First-principles data

| crystal | space group | functional | result |
|---|---|---|---|
| Na3Ca2WO6 | C2/m | HSE06 hybrid DFT | largest absolute integrated magnetization in any W atomic sphere 0.42 μ_B |
| C8H18N2O12Se2V2 | P-1 | HSE06 hybrid DFT | largest absolute integrated magnetization in any V atomic sphere 0.71 μ_B; largest absolute integrated magnetization in any O atomic sphere 0.10 μ_B |
| K3U2ZrO9 | P3m1 | HSE06 hybrid DFT | largest absolute integrated magnetization in any U atomic sphere 0.87 μ_B |
| CuVO3 | Im-3 | HSE06 hybrid DFT | largest absolute integrated magnetization in any V atomic sphere 0.75 μ_B; largest absolute integrated magnetization in any Cu atomic sphere 0.70 μ_B |
| LaBiZnFeO6 | Pc | HSE06 hybrid DFT | largest absolute integrated magnetization in any Fe atomic sphere 3.83 μ_B; largest absolute integrated magnetization in any O atomic sphere 0.17 μ_B |
| C24H24CuN6O14S2 | P-1 | HSE06 hybrid DFT | largest absolute integrated magnetization in any Cu atomic sphere 0.72 μ_B |
| MgCrSF5 | P-1 | HSE06 hybrid DFT | largest absolute integrated magnetization in any Cr atomic sphere 2.44 μ_B |
| MgMn2Sb4O12 | P1 | HSE06 hybrid DFT | largest absolute integrated magnetization in any Mn atomic sphere 4.16 μ_B |